r²SCAN on HSE06 geometries predicts that v<sub>O</sub>–Zr<sub>Hf</sub> in o-HfO<sub>2</sub> (#29) (charge -1, spin 1/2, on the O site with 4 Hf at a mean 2.18 Å, about C1 symmetry, nucleus: O with 3 Hf at 2.11 to 2.22 Å and 1 Zr at 2.16 Å, 2.16 Å from the atom with the most spin) (remark: the electron may be partly the host's own) has a C<sub>Q</sub>(¹⁷O) of -1.47 MHz and a site spin magnetisation (Voronoi-cell integration) of 0.039 electrons.